| compound | space group | case | theory | ⁷Li isotropic hyperfine coupling constant [MHz] | anisotropic ⁷Li hyperfine constant b (A∥ = a + 2b) [MHz] | ⁷Li quadrupolar coupling constant CQ [MHz] | ∫(ρ↑ − ρ↓) dV over the atom's Voronoi cell [electrons] |
|---|---|---|---|---|---|---|---|
| beta-gallium oxide | #12 | complex formed by a lithium-for-gallium substitution and an iron-for-gallium substitution (Li_Ga–Fe_Ga), charge +1, spin 3, on the Ga site with 4 O at a mean 1.84 Å and the Ga site with 6 O at a mean 2.00 Å, about C1 symmetry, nucleus: Li with 4 O at 1.85 to 1.96 Å, part of the defect, 3.32 Å from the atom with the most spin | r2SCAN on HSE06 geometries | -0.59 | 0.49 | 0.17 | -0.003 |